Computed values

When a polycrystalline hcp Ru interconnect line with no liner (trench twice as deep as wide, 295 K, diffuse walls, grains as long as the conductor is wide) is calculated with r2SCAN + a Boltzmann-Landauer line model (remark: not checked against measurements; some of the line model's inputs missed their lab checks; the functionals differ widely on the bulk resistivity; the grain boundaries' resistance may not be converged), the size-dependent resistivity at a trench width of 8 nm is 20.0 uOhm cm, the size-dependent resistivity at a trench width of 10 nm is 17.3 uOhm cm, the size-dependent resistivity at a trench width of 15 nm is 13.6 uOhm cm, the size-dependent resistivity at a trench width of 20 nm is 11.8 uOhm cm and the size-dependent resistivity at a trench width of 50 nm is 8.56 uOhm cm.

When a polycrystalline fcc Al interconnect line with no liner (trench twice as deep as wide, 295 K, diffuse walls, grains as long as the conductor is wide) is calculated with r2SCAN + a Boltzmann-Landauer line model (remark: not checked against measurements; some of the line model's inputs missed their lab checks), the size-dependent resistivity at a trench width of 8 nm is 11.8 uOhm cm, the size-dependent resistivity at a trench width of 10 nm is 9.90 uOhm cm, the size-dependent resistivity at a trench width of 15 nm is 7.31 uOhm cm, the size-dependent resistivity at a trench width of 20 nm is 6.01 uOhm cm and the size-dependent resistivity at a trench width of 50 nm is 3.65 uOhm cm.